Simulation summary

r²SCAN+rVV10 run on GaTeI [Pnma, orthorhombic] finished: V/N = 34.9 Å³ per atom
the study of a defect (r²SCAN, against HSE06's band edges) run on Hf₃SiO₈ [P4̄3m, cubic], neon at an interstitial site finished: defect formation energy (DFE) with E_F at the center of the band gap, under defect-favoring growth conditions = 3.09 eV, ΔE_f of the interstitial (E_F at mid-gap, μ of the pure element) = 3.09 eV
DFT-r2SCAN run on Zr₃₀KGe₆Si₂N₁₀Te₄ [P2/m, monoclinic] finished: V/N = 19.1 Å³ per atom
DFT-r2SCAN run on Zr5AgHg2 [I4/mmm], neutral Ag vacancy finished: change in net magnetic moment per vacancy = 0.29 μ_B
r²SCAN+rVV10 run on As₂S₉ [R32, rhombohedral], (0001) surface plane finished: VBM depth below vacuum = 6.12 eV
DFT-HSE06 run on Ti₄Rb₅O₆F₉ [Cm, monoclinic] finished: V/N = 14.9 Å³ per atom
DFT-r2SCAN run on OsHf₂Si₂ [P4/mbm, tetragonal] finished: ρ = 12.38 g/cc, formation energy ΔE_cp relative to the most competing phases = 0 meV/atom, energy of cohesion = 6.92 eV atom⁻¹, density of states at the Fermi energy = 0.29 per eV per atom
DFT-r2SCAN run on Pd₂La₂O₇ [Fd3̄m, cubic], (331) surface plane (remark: may be polar) finished: γ_surf = 1.30 J/m²
r²SCAN+rVV10 run on Zr₈CsSi₈Sb₄Te₄ [Cmmm, orthorhombic] finished: calculated E_gap = 0.00 eV
HSE06+D3 run on W₂NbSe₂S₃Cl [Pm, monoclinic] finished: calculated E_gap = 1.06 eV
DFT-r2SCAN run on Ta₆Li₅Se₁₂ [P3̄1m, trigonal] finished: V/N = 18.9 Å³ per atom
DFT-r2SCAN run on FeNiCu₂S₄ [P4̄2m, tetragonal] finished: V/N = 17.4 Å³ per atom
r²SCAN+U run on MoLi₃O₄ [I4̄2m, tetragonal] finished: compression modulus = 101 GPa
r²SCAN+rVV10 run on Mn₄(OH)₉F₇·H₂O [P1, triclinic] finished: net spin moment = 0.00 Bohr magnetons per atom
DFT-r2SCAN run on Mo₆NbS₈ [P1̄, triclinic] finished: net spin moment = 0.00 Bohr magnetons per atom
r²SCAN+U run on VMgSrO₅ [P2₁2₁2₁, orthorhombic] (remark: the magnetic order is undecided) finished: net spin moment = 0.12 Bohr magnetons per atom
r²SCAN+rVV10 run on CaTe [P6₃/mmc, hexagonal], (101̄1) surface plane finished: γ_surf = 0.70 J/m²
DFT-r2SCAN run on Ca7Mg2Te4Se5 [R-3m] finished: ρ = 3.94 g/cc, formation energy ΔE_cp relative to the most competing phases = 132 meV/atom, energy of cohesion = 4.04 eV atom⁻¹, density of states at the Fermi energy = 0.15 per eV per atom
DFT-HSE06 run on PaCuY₂O₆ [R3̄m, rhombohedral] finished: calculated E_gap = 3.37 eV
HSE06+D3 run on AlLiRb₂As₂ [Cmce, orthorhombic] finished: E_form = -0.77 eV atom⁻¹
DFT-r2SCAN run on Re₂TiB₄ [Immm, orthorhombic] finished: net spin moment = 0.00 Bohr magnetons per atom
r²SCAN+rVV10 run on ordered K₀.₅Na₀.₅ZnP [P3̄m1, trigonal] finished: E_form = -0.56 eV atom⁻¹
DFT-r2SCAN run on Nb₆Zr₃NaN₆S₆ [P3̄1m, trigonal] finished: net spin moment = 0.00 Bohr magnetons per atom
DFT-r2SCAN run on BiY₂O₂ [I4/mmm, tetragonal], (001) surface plane finished: E_ad (intact H₂, r2SCAN) = -0.23 eV